First-principles data

Q: What does RPA+ on HSE06's orbitals give for diffusion of the Be_{Ga}-V_{Ga} complex in gallium arsenide (zinc-blende, -4 charge state) (remark: The guest and the vacancy have formal charges of one sign, so they may repel, and be kept together only by the definition; this method missed its lab check)?
A: The three-dimensional diffusion barrier is 2.05 eV.

Task: estimate the r2SCAN with HSE06 band edges result for a F vacancy (VF) in AlBa₃F₉ (Pnma, No. 62) (site 4c at 0.36 0.25 0.65, in the growth that favours it most).
Answer: formation energy for EF in the middle of the band gap -0.97 eV

Q: What does r2SCAN with HSE06 band edges give for interstitial H in CaGe4O9 (C2) (in the growth that favours it most)?
A: The formation energy for EF in the middle of the band gap is -0.01 eV.

Q: What does r2SCAN with HSE06 band edges give for Dy on In's site in Sc4In2O9 (P-3c1) (in the growth that favours it most) (remark: further charges may be stable)?
A: The formation energy for EF in the middle of the band gap is 0.14 eV.